Within DFT (PBEsol), Zr2SnC MAX phase is found to have an elastic constant C33 of 244 GPa, an elastic constant C44 of 98.1 GPa and an elastic constant C66 of 87.6 GPa.
Experiment gives Bi12SiO20 (I23) a C44 of 24.7 GPa. sillenite Bi12SiO20 was studied in rev-vdW-DF2, where its elastic constant C33 equals 125 GPa, its elastic constant C44 equals 25.8 GPa and its elastic constant C66 equals 25.8 GPa.